HSE06 on r2SCAN geometries gives a Ga atom (bonded to 4 O; 3.10 Å from the defect) at interstitial H (charge +1; as a hydroxyl; nearest metals In at 2.6 Å, In at 2.7 Å, Ga at 3.0 Å, Ga at 3.1 Å and Zn at 3.1 Å) in low-density a-InGaZnO$_{4}$ model with ρ = 5.24 g·cm⁻³ (remark: such values missed their lab check; a learned potential made the glass; the sign means little, as η is near 1) a ⁷¹Ga QCC (C_Q) of 24.2 MHz.
DD-r2SCAN gives Mg$_{\mathrm{Si}}$ in quartz (silica) in P3$_{2}$21, no. 154 (net spin moment: 0 μB for charge 0, 1 μB for charge -1) (remark: it has rearranged away from the named sites; a lower electronic state was found; such values missed their lab check) a vertical emission energy for recombination of a conduction band electron with the defect in charge state 0 of 0.74 eV and an E$_{abs}$ for hole photoemission to the valence band from q = 0 (vertical) of 9.85 eV.